Simulation summary

DFT-PBEsol run on Pd6PtCo7 [P4/mmm], at 16 GPa finished: a-axis lattice constant = 2.580 Å, unit-cell parameter c = 25.09 Å, ρ = 12.39 g cm⁻³, average nearest-neighbor distance = 2.555 Å, minimum first-shell distance around Co = 2.551 Å, longest Co bond length in the first coordination shell = 2.580 Å
DFT-PBEsol run on Ge2Bi2SeSTe3 [Cm], at 2 GPa finished: a-axis lattice constant = 13.02 Å, b-axis length = 5.840 Å, unit-cell parameter c = 9.166 Å, ρ = 7.083 g cm⁻³, average nearest-neighbor distance = 2.713 Å, minimum first-shell distance around Ge = 2.390 Å